First-principles data

orthorhombic HgCdSeTe in Pmm2, no. 25, ordered, space group Pmm2, 67% unlike pairs by SOGGA => energy relative to the P-4m2 ordering 2.868 meV atom⁻¹